DFT results

compound; space group; case; method; result
YInO₂; R3m; -; r2SCAN; "crystallographic density Dx 5.41 g/cc; energy relative to the most stable decomposition products 292 meV atom⁻¹; cohesive energy 5.56 eV per atom"
yttrium tungstate; P1̄; gap: HSE06, wavelength: 420, thickness: 500; r²SCAN with independent particles and HSE06's gap, at long wavelengths; "long-wavelength refractive index (IPA) 1.85; static birefringence Δn (IPA) 0.054"
ThMgAsN; P4/nmm; -; r2SCAN; total magnetic moment per atom 0.00 Bohr magnetons per atom
(001) Cd₂ZnBe₇Te₁₀ surface; P4̄m2; -; r²SCAN+rVV10; γ_surf 0.55 J m⁻²